According to HSE06 on r²SCAN+rVV10 geometries, the AbA BcB AbA BaB AcA polytype of 5-layer WSe2 (anion positions in capital letters, lowest atomic plane first) (remark: not checked against measurements) has a change in average atomic-site electrostatic potential from layer 1 to layer 2 (numbered from the bottom up) of -35.9 mV, a change in average atomic-site electrostatic potential from layer 2 to layer 3 (numbered from the bottom up) of 44.3 mV, a change in average atomic-site electrostatic potential from layer 3 to layer 4 (numbered from the bottom up) of -0.2 mV and a change in average atomic-site electrostatic potential from layer 4 to layer 5 (numbered from the bottom up) of -51.4 mV.

According to LDA, Pca2_1 Hf0.5Zr0.5O2:V with 12.5% V and 3.12% charge-compensating vacancies, both on the cation sublattice (σ = 0, single SQS configuration, Zr14Hf13V4O64) (remark: linear only in small fields) has a one third of the trace of the static dielectric tensor at fixed strain of 28.1, a static dielectric tensor component ε11 at fixed strain, with 1 along the long axis a of 24.4, an ε22(0), electronic plus ionic, at fixed strain of 25.3 and an εc at fixed strain (static, polar axis) of 34.5.